First-principles data

formula & symmetry & case & theory & calculated bandgap [eV] \\
\hline
Sr$_2$AlInSn$_3$ & No. 12 & superlattice with a 2 + 2 repeat & DFT (PBEsol) & 0.00 \\
Zr$_4$RhCu & No. 65 & - & WC & 0.00 \\